compound  symmetry  case  functional  remark  result
amorphous In-Ga-Zn oxide (In:Ga:Zn = 2:2:1)  -  H atom (of a hydroxyl; nearest O at 0.972 and 2.03 Å; its O has Ga at 1.88 Å (which has 4 O), In at 2.13 Å (5 O)) at interstitial H (charge -1; as a hydroxyl; nearest metals Ga at 2.3 Å, In at 2.7 Å, Ga at 2.9 Å, In at 2.9 Å and Ga at 2.9 Å)  HSE06 on r2SCAN geometries  such values missed their lab check, which had only other elements; a learned potential made the glass; metals trap two of the electrons, and in HSE06 such forms are almost never as stable as charge +1  ²H quadrupole coupling constant C_Q 0.279 MHz; electric-field-gradient (EFG) asymmetry η 0.09
Hf2Ag  I4/mmm  r2SCAN structure  LAK + Boltzmann transport with a constant relaxation time  the same calculation in r2SCAN missed its lab check on Hall coefficients for a constant mean free path  ordinary Hall effect (OHE) coefficient in a weak a-axis magnetic field at 295 K (negative for electrons) 7.68 ×10⁻¹⁰ m³/C; low-field ordinary R_H (295 K, H ∥ c) 2.32 ×10⁻¹⁰ m³/C; direction-averaged initial slope dρ_H/dB of the ordinary Hall resistivity at 295 K (negative if electron-like) 5.90 ×10⁻¹⁰ m³/C
the reaction CH3O* → HCHO* + H* on Si-terminated ZrSi2(021) (axes c < a < b)  -  -  harmonic transition-state theory on rev-vdW-DF2  this method missed its lab check on barriers  log10 k_fwd (s⁻¹) at 200 °C -3.5; log10 k_fwd (s⁻¹) at 300 °C -0.8; log10 k_fwd (s⁻¹) at 400 °C 1.1; log10 of the reverse rate coefficient in s⁻¹ per surface site at 300 °C, for unit coverages of the reacting species 2.3
Cu(111) (clean surface)  -  reacted ZnMe2 (split into CH3Zn (on Cu) and CH3 (on Cu)), coverage 1.14 per nm²  r2SCAN on r2SCAN+rVV10 geometries  other products may be lower  Φ_(surface+adsorbate) 4.60 eV
β-Si3N4(0001) with 6.0 NH2 and 6.0 NH per nm²  -  surface N atom (bonded to 2 H, and to C of the adsorbate; accepting an H bond from N; 0.7 Å above the adsorbate-free surface's top heavy atom) beside reacted W(CO)6 (turned into C6H2NO6W (with NH2 from the slab, on Si)), coverage 0.67 per nm²  PBEsol ΔSCF on r2SCAN+rVV10 geometries  its lab check passed, but had no case like this; other products may be lower  N 1s binding energy (referenced to the vacuum level of the adsorbate-free surface, calibrated to one measured line) 403.65 eV; N 1s CLS relative to the substrate component 3.10 eV
the gas-phase reaction Ba(OMe)2 → Ba(OMe) + OMe  -  -  ωB97M(2)//PBE0-D3(BJ)  not checked against measurements  BDE at 298 K 376.3 kJ/mol
gas-phase dissociative ionization e⁻ + Ni(CO)2(PMe3) → Ni(CO)(PMe3)⁺ + CO + 2 e⁻  -  -  ωB97M-V//ωB97X-D3(BJ)  not checked against measurements; far from the other functionals; the double hybrid and the other functionals disagree  thermochemical threshold at 0 K 7.24 eV
α-quartz SiO2  P3221  substitutional copper impurity at the silicon site, charge -1, spin 1, about C2 symmetry  DD-PBE0 on HSE06 geometries  -  total net spin on copper atoms 1.28 electrons; total net spin on oxygen atoms 0.70 electrons; total net spin on silicon atoms 0.02 electrons
free-standing (001) slab of tetragonal (P42/nmc) Hf0.5Zr0.5O2 with 6 cation layers  -  indexed on a 3.6 × 3.6 × 5.2 Å cell, Hf and Zr in alternate planes, with 2 × (O replaced by NH) on each face per 26 Å² cell  r2SCAN+rVV10  not checked against measurements; it may have no barrier to the lower form; sensitive to the arrangement of H; only metastable; the k-mesh can miss a band edge  ionisation potential averaged over the two faces 4.52 eV; mean of the top- and bottom-surface EAs 1.73 eV; calculated energy band gap (counting any surface states) 2.79 eV
amorphous InGaZnO4 cooled from the melt at 3 K/ps  -  O atom (neighbours Zn at 1.95 Å (which has 3 O), Zn at 1.95 Å (4 O), Zn at 2.09 Å (5 O), In at 2.10 Å (5 O); 2.7 Å from the defect) at an O vacancy holding two H (charge 0; as two H on metals; the missing O was bonded to 1 In, 1 Ga and 1 Zn; nearest metals Zn at 2.1 Å, In at 2.1 Å, Zn at 2.7 Å, Ga at 3.0 Å and Ga at 3.1 Å)  HSE06 ΔSCF on r2SCAN geometries  not checked against measurements; a learned potential made the glass  ΔE_B(O 1s) with respect to the pristine-film O average -0.63 eV
clean Cu(111) surface versus an a-SiO2 surface with 4.1 OH groups per nm²  -  initial uptake of isopropoxodimethylaluminium after the inhibitor (dimethylamino)trimethylsilane (100 Pa; a layer with a one-molecule gap in each cell wherever it stays), precursor at 10 Pa  transition-state theory on optB88-vdW//r2SCAN+rVV10 (no better than guessing on published processes)  r2SCAN+rVV10 missed its lab check on sticking probabilities; first steps on ideal surfaces, not a film's selectivity; one patch of a glass that a learned potential made; the reference surface relaxed to a lower form; the slab has a lower form; this approach missed its lab check on selectivity; uptake on Cu(111) may be too high; uptake on SiO2 is rough  log10 of the Cu(111)/SiO2 uptake rate ratio at 150 °C -0.1; log10 of the Cu(111)/SiO2 uptake rate ratio at 250 °C -0.5
isolated slab with 2 metal-atom layers built from bulk non-polar Pbcn HfO2 in the (111) orientation  -  indexed on a 4.9 × 5.7 × 5.2 Å cell, bare  r2SCAN+rVV10  not checked against measurements  E_surf (mean of both faces) 1.67 J m-2; energy with respect to the bulk monoclinic (P21/c) phase 1373.5 meV per cation; parent-crystal ΔE vs. bulk monoclinic (P21/c) 120.4 meV per cation; vacuum-level difference ΔE_vac between the two sides (absolute value) 0.00 eV